Calculated properties

| Crystal | Space group | System | Theory | Number of surviving C vacancies | Number of surviving Si vacancies | Number of displaced atoms remaining (interstitial, off-site or antisite) | Number of replacement atoms (excluding antisites) | Distance between the initial and final positions of the primary knock-on atom (PKA) [Å] |
|---|---|---|---|---|---|---|---|---|
| SiC | F-43m | recoiling C atom, bonded to 4 Si, 184-atom cell at 0 K, kicked along [1 0.08 0.09], 55° from pointing at a bonded neighbour, on a line that passes 0.5 Å from the C atom 4.3 Å ahead, one trajectory after a recoil of 22.6 eV | r2SCAN molecular dynamics | 1 | 0.00 | 2 | 0.00 | 4.3 |